DFT results

Task: estimate the r2SCAN result for the a-Al2O3–CaSr interface (remark: a learned potential made the glass).
Answer: work function Φ of the detached electrode 2.644 eV

Q: What does r2SCAN give for the a-ZrO2–Mo interface (remark: a learned potential made the glass)?
A: The work function Φ of the detached electrode is 4.094 eV and the rigid work of separation is 2.835 J/m2.

Task: estimate the r2SCAN result for the a-HfO2–Pd3Os interface (remark: a learned potential made the glass).
Answer: work function Φ of the detached electrode 4.676 eV and rigid work of separation 1.216 J/m2

Task: estimate the r2SCAN result for crystalline Hf3AlN4 on amorphous Al2O3 with 4.5 O/nm² between them (remark: a learned potential made the glass).
Answer: work function Φ of the detached electrode 5.394 eV

Task: estimate the r2SCAN result for the a-Al2O3–largely disordered Hf3Ru interface, with 7 interfacial O atoms per nm² (remark: a learned potential made the glass).
Answer: work function Φ of the detached electrode 3.799 eV

Task: estimate the r2SCAN result for crystalline Mo3Ru on amorphous HfO2 with 2 O/nm² between them (remark: a learned potential made the glass).
Answer: work function Φ of the detached electrode 4.934 eV and rigid work of separation 3.084 J/m2

Task: estimate the r2SCAN result for the a-HfSiO4–crystalline Hf3ZrC4 interface, with 4.5 interfacial O atoms per nm² (remark: a learned potential made the glass).
Answer: work function Φ of the detached electrode 4.511 eV

Task: estimate the r2SCAN result for the a-ZrO2–crystalline Re3Zr interface (remark: a learned potential made the glass).
Answer: work function Φ of the detached electrode 3.933 eV and rigid work of separation 3.785 J/m2